Calculated properties

Compound; Space group; Case; Method; Remark; Result; experiment
RuMo3; P21/m; -; PBEsol; -; calculated electronic band gap 0.00 eV; RuMo3 (phase not stated): band gap 0 eV (a metal, no gap)
BAl3SbAs3; P3m1; -; HSE06; doubtful: it includes the strain energy of another functional's geometry; ΔH_f -0.16 eV/atom; -
NbTi2SiGe5; C2; -; HSE06; -; ΔH_f -0.45 eV/atom; -
strontium tantalum oxide SrTa2O6; P4/mmm; biaxial ε_∥ = -1%, (001) plane; PBEsol; doubtful; electron effective mass m* 0.39 m_0; -
barium platinum palladium antimonide Ba2Pt2Pd2Sb3; I-4m2; -; OFR2; -; DOS within ~0.2 eV of E_F 0.413 states/eV per atom; -
Mn-Co compound MnCo; R-3m; -; PBEsol; "not the ground state; doubtful"; ΔH_f 0.04 eV/atom; -
Au3Pd; I4/mmm; on the lattice of Au3Cu; PBEsol+DMFT; -; "largest long-lived d-shell local moment in the paramagnetic state 0.010 Bohr magnetons; instantaneous d-shell moment (maximum over sites) 0.618 Bohr magnetons; quasiparticle mass enhancement factor m*/m_b 1.012"; -
cadmium platinum oxide Cd2PtO4; Cmmm; -; PBEsol; -; minimum optical phonon frequency ω_min at the Γ point (imaginary modes negative) 69.59 1/cm; -
lead tungsten oxide Pb3WO6; Fm-3m; at p = 6 GPa; r2SCAN; -; "cell length a 8.479 angstrom; calculated density 9.822 g/cm3; mean distance to the closest neighbouring atom 2.167 angstrom; minimum first-shell distance around Pb 2.336 angstrom; longest Pb bond length in the first coordination shell 3.006 angstrom; volume strain ε_V -4.398 %"; -
CsBi2; Fd-3m; on the lattice of RbBi2; LDA; -; bulk modulus B_0 42 GPa; -
Cr-Pt-Ni compound CrPt4Ni3; I4/mmm; under uniaxial strain of -3.6% in the [001] direction, other dimensions fixed; r2SCAN; doubtful; "orbital magnetic moment μ_L of the most magnetic species 0.021 Bohr magnetons; strain energy 17.89 meV atom⁻¹; σ_uniaxial (tensile > 0) -12.01 GPa"; -
Cr-Rh compound CrRh; Amm2; -; PBEsol+DMFT; -; "largest long-lived d-shell local moment in the paramagnetic state 0.534 Bohr magnetons; instantaneous d-shell moment (maximum over sites) 2.124 Bohr magnetons; quasiparticle mass enhancement factor m*/m_b 1.469"; -
Hf3Si4C2Ge5; R3m; -; TASK; -; DOS within ~0.4 eV of E_F 0.359 states/eV per atom; -
Cu2AuGeTe4; Fmm2; -; SevenNet-0 (machine-learned potential); -; V/N 28.2 A^3/atom; -
Hf-Ir-Au-Al compound Hf3IrAu2Al3; P-62m; at p = 12 GPa; r2SCAN; -; volume strain ε_V -6.149 %; -
cobalt nickel germanide CoNi3Ge2; P4mm; at the lattice parameters of PtNi3Ge2; r2SCAN; doubtful: the cells may be in different spin or electronic states, so their differences needn't come from the stated change; "reflectivity R(λ = 589 nm) 58.09 %; refractive index at 589 nm 3.074; k at 589 nm 3.569; refractive index at 193 nm 1.344; k at 193 nm 1.922"; -